Simulation summary

Calculations on the (001) facet of scandium monogermanide (ScGe) [Cmcm] (9.3 Å film) with PBE yield a mean density of states in a window of roughly ±0.2 eV centred on EF of 0.493 states/eV per atom.
Calculations on TaNbO5 [P2/m] with rSCAN yield a calculated electronic band gap of 2.15 eV.
With PBEsol, we obtain for ordered AlP0.5As0.5(11-20) surface [R3m] (3.9 Å film) a CBM depth below vacuum of 3.82 eV.
Calculations on a (010)-oriented film of Hg2ZnTe3 (about 13 Å thick ({110} on the underlying cubic axes)) with HSE06@PBE yield a CBM depth below vacuum of 3.81 eV.
Calculations on a rhenium-on-molybdenum substitution in ordered Mo0.5W0.5S2 [P-6m2] (under -1% of biaxial strain in the (0001) plane, 1 in 4) with PW91 (remark: doubtful) yield a total spin magnetic moment of the cell of 0.000 μ_B and a largest local spin magnetic moment μ_spin of 0.000 μ_B.
Calculations on PdAg3(11-20) surface [P-6m2] (4.2 Å film) with PBE yield a WF of 4.22 eV.
With PBEsol, we obtain for In2SbBi(010) surface [P2_1/m] (4.8 Å film) a WF of 4.20 eV.
With LDA, we obtain for an isolated sheet of SnPS3 [R-3] (1 layer) an ionization potential (IP) of 5.80 eV.